| crystal | symmetry | case | method | result |
|---|---|---|---|---|
| orthorhombic zirconium monogermanide (ZrGe) | Cmcm | biaxial ε∥ = -3%, (001) plane | GGA-PBEsol | lowest zone-center optical phonon frequency (negative if imaginary) 112.5 cm^-1 |
| TaSnSe2 | P-6m2 | -0.75% uniaxial strain along [1-100] | v2-sregTM | density of states N(E) averaged over approximately EF ± 0.2 eV 0.407 states/eV per atom; mean carrier speed at the Fermi energy 5.243 10⁵ m/s |